First-principles data

Compound; System; Method; Remark; Result
indium gallium oxide (amorphous, 1 In per 5 Ga); O atom (bonded to 3 Ga at 1.83 to 2.17 Å), non-defective cell, melt-quench realization 4; r²SCAN; "such values missed their lab check; a learned potential made the glass"; "electric quadrupole coupling constant C_Q of the O-17 nucleus 4.77 MHz; asymmetry parameter of the nuclear quadrupole interaction 0.82"
a-InGaZnO (In:Ga:Zn = 2:3:1); "O atom (bonded to 1 In and 2 Ga; 2.86 Å from the defect) at an O vacancy with one H 2.5 Å away (charge -1; as H on metal; the missing O was bonded to 2 In, 1 Ga and 1 Zn; the metals nearest to the vacant site are In at 1.6 Å, Ga at 1.7 Å, Zn at 2.3 Å, In at 2.6 Å and In at 3.5 Å)"; r²SCAN; "such values missed their lab check; a learned potential made the glass; metals trap two of the electrons, and in HSE06 such forms are almost never as stable as charge +1"; "electric quadrupole coupling constant C_Q of the O-17 nucleus 4.76 MHz; asymmetry parameter of the nuclear quadrupole interaction 0.46"
a-InGaZnO (In:Ga:Zn = 4:1:1); "O atom (bonded to 1 In, 1 Ga and 2 Zn; 2.56 Å from the defect) at an O vacancy holding two H (charge 0; as two H on metals; the missing O was bonded to 3 In and 1 Zn; nearest metals In at 2.2 Å, Zn at 2.2 Å, In at 2.3 Å, In at 2.5 Å and Ga at 3.2 Å)"; LAK on r2SCAN geometries; "such values missed their lab check; a learned potential made the glass; the sign means little, as η is near 1"; electric quadrupole coupling constant C_Q of the O-17 nucleus 2.41 MHz
indium gallium oxide (amorphous, 2 In per 1 Ga); O atom (bonded to 3 In and 1 Ga at 2.07 to 2.26 Å), non-defective cell, melt-quench realization 5; r²SCAN; "such values missed their lab check; a learned potential made the glass"; "electric quadrupole coupling constant C_Q of the O-17 nucleus 2.73 MHz; asymmetry parameter of the nuclear quadrupole interaction 0.65"